free-standing (111) slab of cubic (Fm-3m) ZrO2 with 2 cation layers, bare surfaces, constrained to its original symmetry / one-shot HSE06 on r2SCAN+rVV10 orbitals and geometries (remark: not checked against measurements; keeps its phase only while its symmetry is held) / surface energy (mean of both faces) 0.9 J/m2 / energy relative to the bulk monoclinic (P21/c) phase 828.1 meV per cation
freestanding HfO2 thin film with (111) surfaces and 5 cation layers derived from the cubic P-43m structure, at -1.5% biaxial strain, bare, held to its symmetry / r2SCAN+rVV10 (remark: not checked against measurements; keeps its phase only while its symmetry is held) / surface energy (mean of both faces, relative to the equally strained crystal) 1.3 J/m2 / energy relative to the bulk monoclinic (P21/c) phase without strain 527.1 meV per cation / energy above the lowest structure found for this film 6 meV per cation / vacuum level at the polarization's positive face minus that at its negative face -0.08 eV